rhombohedral Pd₂AuSi₄ (R3̄m), neutral Pd vacancy defect, 28-atom cell / HSE / average DOS within approximately ±0.4 eV of the Fermi level: 0.274 states/eV per atom
UCu2P2O10 (C2/m), neutral O vacancy (site 1 of 4), 30-atom cell / GGA-PBEsol / net magnetic moment of the simulation cell (spin only): 0.000 Bohr magnetons / maximum spin magnetic moment on a single atom: 0.589 Bohr magnetons
rhombohedral HoTlSe₂(112̄0) slab (R3̄m), 4.1 Å film / GGA-PBEsol / γ_surf: 0.5 J/m^2
hexagonal titanium(II) sulfide (TiS) (P6₃/mmc), B on the S site, 1 in 18 / r²SCAN / average DOS within approximately ±0.4 eV of the Fermi level: 0.652 states/eV per atom
monoclinic Ge₂SbS₃ (P2₁/m) / rVV10 / lowest Γ-point phonon frequency excluding acoustic modes (imaginary reported as negative): 36.09 cm^-1
KCrO2 (P63/mmc), (11-20) surface, 4.6 Å film / r²SCAN (remark: not the ground state) / ionization potential: 2.2 eV
AlB2-type TiB2 (P6/mmm), Ir substituting for Ti, 1 in 8 / r2SCAN+SOC / average DOS within approximately ±0.4 eV of the Fermi level: 0.223 states/eV per atom
ordered W₀.₅Mo₀.₅S₁.₅Se₀.₅, isolated sheet / HSE (remark: doubtful) / ionization potential: 6.3 eV
Heusler YAu₂In(110) slab (Fm3̄m), 9.7 Å film / SevenNet-l3i5 (machine-learned potential) / γ_surf: 0.6 J/m^2
monoclinic HgZn₂Te₃ (Cc) / GGA-PBEsol / B0: 47 GPa
monoclinic Ni₄ZnO₅ (C2/m), neutral O vacancy defect (next to 4 Ni and 2 Zn), 30-atom cell / HSE12s (remark: not the ground state) / computed energy gap between occupied and unoccupied states: 1.933 eV / net magnetic moment of the simulation cell (spin only): 24 Bohr magnetons / maximum spin magnetic moment on a single atom: 1.806 Bohr magnetons
HfTiIr4Zn2 (P4/mmm), neutral Zn vacancy (site 1 of 2), 32-atom cell / HSE12s / average DOS within approximately ±0.4 eV of the Fermi level: 0.197 states/eV per atom
Pb2GeBr6 (P-31m) / r2SCAN+rVV10 / length of lattice vector a: 7.370 Å / length of lattice vector c: 6.367 Å
orthorhombic RuCo₅Al₆ (Cmmm) / SevenNet-0 (machine-learned potential) / E_f: -0.6 eV/atom
D019 La₃Al(0001) slab, 13.4 Å film / r²SCAN / mean nearest-neighbour distance: 3.254 Å / slab thickness d between the centres of the outermost atoms: 10.87 Å / shortest interatomic distance: 3.228 Å
tetragonal TiVAl₂(100) slab (I4/mmm), 7.7 Å film / PET-OMat-S (machine-learned potential) / γ_surf: 1.7 J/m^2